| Compound | Symmetry | Case | Method | Remark | Result |
|---|---|---|---|---|---|
| SrZnSi$_2$O$_6$ | C2/c | - | GGA-PBEsol | - | enthalpy of formation -2.71 eV atom⁻¹ |
| Ge$_{13}$Si | R3m | (10$\bar{1}$0) in-plane biaxial strain of +3% | GGA-PBEsol | - | volume 23.6 Å³ per atom |
| W$_2$PtNi | Pmmm | (001) in-plane biaxial strain of +1.5% | GGA-PBEsol | - | volume 14.4 Å³ per atom |
| VScSe2Te2 | P-6m2 | - | r²SCAN | - | density of electronic states g(E) within roughly 0.2 eV on either side of the Fermi level 0.528 states/eV per atom; spin polarization around the Fermi energy -24.97 %; maximum atom-resolved spin moment 1.358 μB |
| BaSrNbTiO$_6$ | Pmmm | - | LAK | - | density of electronic states g(E) within roughly 0.2 eV on either side of the Fermi level 0.231 states/eV per atom |
| TiHfO$_4$ | Pnc2 | - | PET-OMat-S (machine-learned potential) | - | volume 11.5 Å³ per atom |
| Ge$_5$Sn | I$\bar{4}$m2 | - | r²SCAN | - | mass per unit volume 5.380 g cm⁻³; average nearest-neighbour interatomic distance 2.505 angstrom; lattice parameter a 4.120 angstrom; c-axis lattice parameter 17.53 angstrom; mean distance d$_{avg}$ of the 4 nearest atoms from the Sn site 2.609 angstrom |
| AgAlO$_2$ | P4/mmm | lattice fixed to that of AuAlO$_2$ | PBE+D3(BJ) | - | density of electronic states g(E) within roughly 0.2 eV on either side of the Fermi level 0.158 states/eV per atom; average electron speed at the Fermi level 2.699 10⁵ m/s |
| ZrGeSi$_2$O$_8$ | P3m1 | - | SCAN | - | electron effective mass 0.71 m_0 |
| Hf$_2$MoSi$_6$ | I4/mmm | - | SCAN | doubtful: it includes the strain energy of another functional's geometry | enthalpy of formation -0.33 eV atom⁻¹ |
| AlCu | R$\bar{3}$m | - | MACE-MPA-0 (machine-learned potential) | - | E − E(C2/m) 87.62 meV/atom |
| InGa$_3$Se$_3$S | P3m1 | +0.5% [0001] uniaxial strain | PBE+D3(BJ) | - | harmonic average of the effective mass of holes over crystal directions 0.246 m_0 |